B migration (inward) at NiAl(100) (Al termination), 1.5 B atoms/nm², from its most stable site on the surface to that up to 2.15 Å deep
functional: r2SCAN+rVV10 on rescaled rev-vdW-DF2 geometries
remark: not checked against measurements; the saddle leads to a state with a displaced host atom
ZPE-uncorrected overall barrier: 2.67 eV

fluorinated Y₂O₃(111) surface of the bixbyite phase at a F coverage of 3.1 nm⁻², ligand transfer F* + Al(CH3)3 → CH3* + AlF(CH3)2, which hands CH3 to a top Y atom (originally bonded to 3 O and 3 F), 1.94 nm² cell
functional: ωB97M-V//r2SCAN+rVV10
remark: r2SCAN+rVV10 missed its lab check on barriers; a higher saddle may lie on the way; a lower path may exist; the barrier may be largely the molecule's release from another site; the reagent may bind far more strongly at the surface's O; the saddle may be that of another motion
overall activation energy with desorption included, taken as the largest climb from any state to a later one: 2.92 eV

α-AlF₃(01-12) (CN = 5 site), ligand transfer F* + TiCl4 → Cl* + TiFCl3, which hands Cl to a top Al atom (originally bonded to 5 F; already with 1 Cl in place of as many F), 1.92 nm² cell
functional: r2SCAN+rVV10
remark: this method missed its lab check on barriers; a higher saddle may lie on the way; no saddle was found; other bonds change too; the barrier may be largely the molecule's release from another site; the ligand ends on another atom
overall activation energy with desorption included, taken as the largest climb from any state to a later one: 1.77 eV

OH-terminated amorphous InGaZnO₄ (6.9 OH nm⁻²), reaction O-H* + Zr(NEtMe)4 → O-Zr(NEtMe)3* + HNEtMe (first ligand exchange), 1.16 nm² cell
functional: HSE06-D3(BJ)//r2SCAN+rVV10
remark: r2SCAN+rVV10 missed its lab check on barriers; no saddle was found; one patch of a glass that a learned potential made; the barrier from the intact adsorbed state is unknown; the path is probably at a poor site
effective barrier with desorption included (largest climb from any state to a later one along the reaction path): 0.10 eV

O diffusion into the Ni/Si-terminated NiSi(010) surface, axes b < a < c, the most weakly bound atom of an adsorbed layer of 10.4 O atoms/nm² (6 per cell), with the others left on the surface, from its most stable site up to 2.15 Å deep to that 2.15 to 4.3 Å deep
functional: r2SCAN+rVV10 on rescaled rev-vdW-DF2 geometries
remark: not checked against measurements; a whole plane shifted sideways, so it may depend on the slab's size; metastable, as a structure with another adatom moved lies lower
ZPE-uncorrected overall barrier: 2.24 eV

H out-diffusion at the stepped Rh(211) surface, 1.4 H atoms/nm², from its most stable site 2.15 to 4.3 Å deep to that up to 2.15 Å deep
functional: RPBE on rescaled rev-vdW-DF2 geometries
remark: the same calculation in rev-vdW-DF2 missed its lab check
ZPE-uncorrected overall barrier: 0.40 eV

S penetration into Ru(0001), 1.7 S atoms/nm², from its most stable site on the surface to that 2.15 to 4.3 Å deep
functional: RPBE on rescaled rev-vdW-DF2 geometries
remark: not checked against measurements; the saddle leads to a state with a displaced host atom
ZPE-uncorrected overall barrier: 6.57 eV

monoclinic HfO₂(-111) with hydroxyl coverages of 2.3 OH/nm² (terminal) and 2.3 OH/nm² (bridging), reaction O-H* + Ta(NMe2)5 → O-Ta(NMe2)4* + HNMe2 (first ligand exchange), 1.31 nm² cell
functional: r2SCAN+rVV10
remark: this method missed its lab check on barriers; a barrierless path may exist; the path ends above the lowest product, and the step's own rise may be far lower
overall reaction barrier, maximum energy rise from any state to a subsequent state, including product desorption: 0.88 eV

hydroxylated alpha-Al₂O₃ (0001) surface with 15.3 bridging OH groups per square nanometre, reaction O-H* + O-Hf(NEtMe)3* → (O)2Hf(NEtMe)2* + HNEtMe (later ligand exchange; following O-H* + Hf(NEtMe)4 → O-Hf(NEtMe)3* + HNEtMe; the grafted Hf is bonded to one O and two OH of the surface), 1.37 nm² cell
functional: r2SCAN+rVV10
remark: this method missed its lab check on barriers; the path ends above the lowest product, and the step's own rise may be far lower
overall reaction barrier, maximum energy rise from any state to a subsequent state, including product desorption: 1.02 eV

C penetration into Mo(100), 1.3 C atoms/nm², from its most stable site on the surface to that up to 2.15 Å deep
functional: rev-vdW-DF2
remark: this method missed its lab check
ZPE-uncorrected overall barrier: 3.82 eV
shift in activation energy due to zero-point vibrations: -0.02 eV
ν0(300 °C): 7.8e+12 s⁻¹

outdiffusion of fluorine at the IrSi(011) surface with Si termination, axes b < a < c, 1.3 F atoms/nm², from its most stable site up to 2.15 Å deep to that on the surface
functional: RPBE on rescaled rev-vdW-DF2 geometries
remark: not checked against measurements; a host atom moved far off its site; the saddle leads to a state with a displaced host atom
ZPE-uncorrected overall barrier: 1.53 eV

fluorinated hexagonal wurtzite (P6_3mc) ZnO(10-10) with 11.9 F/nm², ligand transfer F* + SiF3Cl → Cl* + SiF4, which hands Cl to a top Zn atom (originally bonded to 4 F and 1 O), 1.34 nm² cell
functional: ωB97M-V//r2SCAN+rVV10
remark: r2SCAN+rVV10 missed its lab check on barriers; a higher saddle may lie on the way; other bonds change too; the product has a lower form; the saddle covers only a later part of the step; the saddle may be that of another motion; the surface is metastable, as it has a lower form
overall activation energy with desorption included, taken as the largest climb from any state to a later one: 1.02 eV

beta-ZrF₄ (100), ligand transfer F* + Al(CH3)3 → CH3* + AlF(CH3)2, which hands CH3 to a top Zr atom (originally bonded to 6 F; already with 1 CH3 in place of as many F), 1.54 nm² cell
functional: RPBE//r2SCAN+rVV10
remark: r2SCAN+rVV10 missed its lab check on barriers; a lower path may exist; a more strongly bound state lies off this path; the product has a lower form
overall activation energy with desorption included, taken as the largest climb from any state to a later one: 0.91 eV

hydroxylated α-quartz SiO₂(10-10) with 7.6 vicinal silanols nm⁻², etch step (*O)SiF3 + HF(g) → *OH + SiF4(g) (HF breaking the last Si-O back bond, with a neighbouring group of the surface as the proton's relay; once the site has reacted with 2 HF), 1.31 nm² cell
functional: rev-vdW-DF2//r2SCAN+rVV10
remark: r2SCAN+rVV10 missed its lab check on barriers; a better way to the gas may need less; a higher saddle may lie on the way; other bonds change too; the saddle covers only a later part of the step
effective barrier (largest energy rise from an earlier to a later state along the pathway, including desorption): 0.68 eV

InF₃ (01-12), ligand transfer F* + B(CH3)3 → CH3* + BF(CH3)2, which hands CH3 to a top In atom (originally bonded to 6 F), 1.17 nm² cell
functional: HSE06-D3(BJ)//r2SCAN+rVV10
remark: r2SCAN+rVV10 missed its lab check on barriers; a more strongly bound state lies off this path
overall activation energy with desorption included, taken as the largest climb from any state to a later one: 0.65 eV

pristine (101) facet of anatase TiO₂, etch step *Ti + *OH + HCl(g) → *Ti-Cl + H2O(g) (HCl turning OH into H2O; once the site has reacted with 1 HCl), 1.16 nm² cell
functional: RPBE//r2SCAN+rVV10
remark: not checked against measurements; a higher saddle may lie on the way; the barrier may be largely the molecule's release from another site
overall activation energy with desorption included, taken as the largest climb from any state to a later one: 0.49 eV